beryllium molybdate [Pm-3n, no. 223] by r2SCAN meta-GGA => ε∞ (r2SCAN) 2.21
CuMg31Ti7TaN32 [P1] by r2SCANh => calculated E_gap with SO coupling 1.61 eV, ρ 3.47 g/cm^3, formation energy ΔEcp relative to the most competing phases 62 meV atom⁻¹
Ta6B4C5 [C2/m, no. 12] by r2SCAN meta-GGA => ρ 12.98 g/cm^3, formation energy ΔEcp relative to the most competing phases 127 meV atom⁻¹, cohesive energy of the solid 7.92 eV atom⁻¹, electronic density of states at the Fermi level N(EF) 0.27 per eV per atom
Na2MgGeO4 [Pc, no. 7] by HSE06 hybrid DFT => calculated Eg (direct) 5.26 eV, calculated E_gap with SO coupling 5.16 eV
MgCdTe2 [P-4m2], (112) surface by r2SCAN meta-GGA => adsorption energy of intact H2 (r²SCAN) -0.09 eV
Mg5Sc10HfZrTe21Se3 [P3m1, no. 156], spin-restricted by r2SCAN+rVV10 => calculated bandgap energy 0.42 eV
ordered GeTe0.25Se0.75 [R3m, no. 160], (10-11) facet by r2SCAN meta-GGA (remark: may be polar) => surface energy per unit area 0.26 J/m^2
ordered GaSb0.25P0.75 [P6_3mc, no. 186] by HSE06 hybrid DFT => calculated bandgap energy 1.25 eV
Zr2BiN [P63/mmc] by r2SCAN meta-GGA => ρ 9.24 g/cm^3, formation energy ΔEcp relative to the most competing phases 141 meV atom⁻¹, cohesive energy of the solid 5.69 eV atom⁻¹, electronic density of states at the Fermi level N(EF) 0.42 per eV per atom
AgCuCdGaS4 [I-4, no. 82] by r2SCAN meta-GGA => formation energy -0.53 eV atom⁻¹
Hf3TaWSi3N [P-31m, no. 162], (3-1-21) facet by r2SCAN meta-GGA => surface energy per unit area 2.46 J/m^2
WBSe3 [R3m, no. 160] by HSE06+D3 => calculated bandgap energy 1.60 eV
Zr7C3O6 [P-31m, no. 162], interstitial He (He(i)) by r2SCAN meta-GGA (remark: in a cell of 16 atoms) => He binding energy (one added atom) -0.40 eV, volume occupied by a single inserted He atom 2.4 Å3
Ba6CuSb2 [P-62m, no. 189] by r2SCAN meta-GGA => net magnetization 0.00 Bohr magnetons per atom
Nb3C2As [P6_3/mmc, no. 194] by r2SCAN meta-GGA => V/N 13.3 Å³/atom
ScHf9N12 [P2/m, no. 10] by r2SCAN meta-GGA => ρ 10.98 g/cm^3, formation energy ΔEcp relative to the most competing phases 12 meV atom⁻¹, cohesive energy of the solid 7.32 eV atom⁻¹, electronic density of states at the Fermi level N(EF) 0.23 per eV per atom
GeSiH2Cl2 [Pmmn] by r2SCAN meta-GGA => net magnetization 0.00 Bohr magnetons per atom
PbMg6Se8 [Fm-3m, no. 225] by r2SCAN+rVV10 => formation energy -1.19 eV atom⁻¹
CdI2-type titanium(IV) telluride by r2SCAN+D4 => modulus of rigidity 19 GPa, Young's modulus (Y) 46 GPa
SrAcAlTiO6 [P4/nmm, no. 129] by r2SCAN meta-GGA => net magnetization 0.00 Bohr magnetons per atom
PbY3Bi4Te12 [R3m, no. 160] by r2SCAN+rVV10 => V/N 34.5 Å³/atom
bismuth triselenide [P-3c1, no. 165] by rev-vdW-DF2 => net magnetization 0.00 Bohr magnetons per atom
HgAl2Se2 [P-3m1, no. 164] by r2SCAN+rVV10 => V/N 25.9 Å³/atom
1T-hafnium(IV) selenide, start: r²SCAN by GW (G0W0@r2SCAN) => calculated bandgap energy 1.56 eV [expt.: band gap = 1.1 eV]
Hf2CuZnGe2 [Immm], (112) surface, slab: large by r2SCAN meta-GGA => E_ads of OH (r2SCAN) -1.24 eV
pyrite-type iron diselenide by r2SCAN+rVV10 => modulus of rigidity 112 GPa, Young's modulus (Y) 261 GPa
manganese silicide [Pm-3m, no. 221], spin-restricted by r2SCAN meta-GGA => formation energy -0.11 eV atom⁻¹ [expt.: MnSi (P213): formation enthalpy = -0.30375 eV/atom]
Cu2MgSiTe4 [I-42m], interstitial H by r2SCAN+rVV10, against HSE06's band edges => donor CTL below the CB minimum 1.07 eV, acceptor level above the VBM 0.50 eV, deepest defect level measured from the nearest band edge 0.50 eV, formation energy of interstitial H⁺ with the Fermi level at the valence band maximum 1.30 eV
Sr2BiTaO6 [P21/c] by r2SCAN+rVV10 => energy separation to the next conduction band at the CBM 0.25 eV, smallest energy separation to the next band among states near the valence band maximum 0.00 eV, lowest hole effective mass in any crystal direction 0.48 mₑ, mh* along the heaviest direction 0.75 mₑ, abs(Ev↑ − Ev↓) 0.00 eV, splitting between the top two valence bands at the VBM 0.00 eV
WMn4Pb4 [C2/m, no. 12] by r2SCAN meta-GGA => ρ 10.20 g/cm^3, formation energy ΔEcp relative to the most competing phases 265 meV atom⁻¹, cohesive energy of the solid 3.31 eV atom⁻¹, electronic density of states at the Fermi level N(EF) 0.52 per eV per atom
Li4NiFeSc4O10 [C2/c, no. 15] by r2SCAN+U (remark: the magnetic order is undecided) => net magnetization 0.00 Bohr magnetons per atom
CaSnI4 [P2/m, no. 10] by r2SCAN meta-GGA => ρ 4.27 g/cm^3, formation energy ΔEcp relative to the most competing phases -1 meV atom⁻¹, cohesive energy of the solid 2.93 eV atom⁻¹